Computed values

Formula; Symmetry; Method; Result
chalcopyrite silver aluminum sulfide; -; r²SCAN+rVV10; "shear modulus 19 GPa; Young's modulus 52 GPa"
Th₃CoCd₃; Fd-3m, no. 227; r2SCAN; bulk modulus 77 GPa
Nb₇VSi₈O₃₂; Cm, no. 8; HSE06; theoretical band gap 0.96 eV
(110)-oriented TaNb₃ surface; Fm-3m, no. 225; BEEF-vdW, on RPBE's structures; adsorption energy of O by BEEF-vdW -2.41 eV
AsS₂; P2₁, no. 4; DD-RSH-CAM with spin-orbit coupling; theoretical excess of the least direct gap over the band gap by DD-RSH-CAM 0.00 eV
PbCu₃O₆; C2/m, no. 12; r2SCAN; volume 12.7 Å³/atom
LuTa3O9; P21/m; the study of doping limits (r²SCAN, against HSE06's band edges); "n-type doping limit below the conduction-band bottom 0.45 eV; p-type doping limit above the valence-band top 2.21 eV"
Sr₃La₄O₉; Cc, no. 9; DD-RSH-CAM with spin-orbit coupling; theoretical band gap 6.51 eV
BiPd₂Te₂; P6₃/mmc, no. 194; r2SCAN; "shear modulus 17 GPa; Young's modulus 46 GPa"
(110)-oriented Ga₂GeI₈ surface; C2/m, no. 12; r²SCAN+rVV10; ionization energy 6.37 eV
CuMg2AlSe4; Pmn21; HSE06; theoretical band gap 2.83 eV
PtN; F-43m; r2SCAN; net magnetic moment 0.00 μB/atom